Sr<sub>2</sub>AsCl (space group R-3m, no. 166) by r2SCAN+SOC -> hole mass (harmonic mean over directions) 0.709 m_e
gallium(II) sulfide (space group C2/m, no. 12) by r2SCAN+D3(BJ) -> hole mass (harmonic mean over directions) 0.777 m_e
Fr3FeF6 (space group Fm-3m) by r2SCAN+rVV10 -> hole mass (harmonic mean over directions) 1.541 m_e, largest spin moment on one atom 4.168 μB
Cs2SiH6 (space group Fm-3m) by r2SCAN -> hole mass (harmonic mean over directions) 2.118 m_e
Mg<sub>4</sub>Zn<sub>3</sub>Cd<sub>3</sub>Se<sub>8</sub>Te<sub>2</sub> (space group Cm, no. 8) by PBEsol -> hole mass (harmonic mean over directions) 0.434 m_e, energy of mixing from Mg2Zn3Se4Te and Mg2Cd3Se4Te in the R3m structure 1.003 meV/atom
TaNb3S10 (space group P1) by PBEsol (remark: doubtful: the gap is so narrow that the bands may be inverted) -> hole mass (harmonic mean over directions) 0.708 m_e
Cu2ZnSiS3Se (space group Cm) by PBEsol -> hole mass (harmonic mean over directions) 0.451 m_e, shear modulus (Hill average) 35.38 GPa, Young's modulus (Hill average) 93.45 GPa, Poisson's ratio (Hill average) 0.321, longitudinal speed of sound in a polycrystal 5.462 km/s
Pb3CdS2Se2 (space group R-3m) by LDA -> hole mass (harmonic mean over directions) 0.307 m_e